Computed values

formula & space group & functional & bulk elastic modulus [GPa] \\
\hline
AgV$_3$O$_8$ & P2$_1$/m & r²SCAN & 61 \\
LiPrO2 & P21/c & r²SCAN & 113 \\
double perovskite Sr$_2$CuOsO$_6$ & - & r²SCAN & 138 \\
BaLaCuS$_3$ & Cmcm & r2SCAN+rVV10 & 54 \\
MnTiF$_6$·6H$_2$O & R$\bar{3}$ & r2SCAN+U+rVV10 & 8 \\
Sr$_2$Rh$_4$SnBi$_3$ & P$\bar{4}$m2 & r²SCAN & 89 \\
θ-CuGa$_2$ & P4/mmm & r²SCAN & 96 \\
AgCu2AsS4 & I-42m & r²SCAN & 74 \\